With r2SCAN, we obtain for the Ir-Au compound Ir$_5$Au (P4/mmm) an average volume per atom of 14.7 Å^3/atom. Calculations on the Zr-Pd-Au-Al compound Zr$_3$PdAu$_5$Al$_3$ (Imm2) with PBEsol yield an average volume per atom of 17.5 Å^3/atom.